DFT results

According to DFT-LDA, CsK2Sb (Fm-3m) has a formation energy per atom of -0.49 eV atom⁻¹.

At the GGA-PBEsol level, BeCdSSe (P3m1) (remark: doubtful) shows a mean high-frequency relative permittivity of 6.549 and a directionally averaged long-wavelength refractive index of 2.559.

According to SCAN, SnSi3 (P3m1) (at 4 GPa) (remark: doubtful: the gap is so narrow that the bands may be crossed or inverted) has a calculated minimum direct energy gap of 0.517 eV.

According to OFR2, HfLaO6Sr2 (C2/m) has a formation energy per atom of -3.09 eV atom⁻¹.

According to N12, EuGe3Ni (I4mm) has an average volume per atom of 17.7 A^3/atom.

According to DFT-LDA, Ag4Sc3Y (Im-3m) has a D(E) averaged from about 0.4 eV below to about 0.4 eV above E_F of 0.988 states/eV per atom.

At the DFT-LDA level, CNaO3 (R-3c) (remark: doubtful: the average over energy may be far from the value at the Fermi level itself, and can even change the other way) shows a D(E) averaged from about 0.2 eV below to about 0.2 eV above E_F of 0.821 states/eV per atom.

At the HSE level, AgBa2O4Y (P4/mmm) shows an average volume per atom of 20.1 A^3/atom.